Computed values

Ca2La2AlGaS8 (space group Pm) / WC (remark: doubtful: it includes the strain energy of another functional's geometry) / energy of mixing from CaLaAlS4 and CaLaGaS4 in the P21/m structure: 0.143 meV/atom